ScAl7N8 in Cm, Ar_i center, ordered alloy by DD-RSH-CAM -> shortest Ar–N bond length, q = +1 2.09 Å, shortest Ar–Al bond length, q = 0 2.17 Å